| Formula | Symmetry | Case | Method | Remark | Highest optical phonon frequency at Γ [1/cm] |
|---|---|---|---|---|---|
| cubic Sc$_{3}$FeO | Pm$\bar{3}$m, No. 221 | ε$_{biax}$ = -1.5% in the (111) plane, all other strains zero | r2SCAN | without LO-TO splitting | 489 |
| SnFe3Ge2 | P6/mmm | - | SevenNet-l3i5 (machine-learned potential) | without LO-TO splitting | 278 |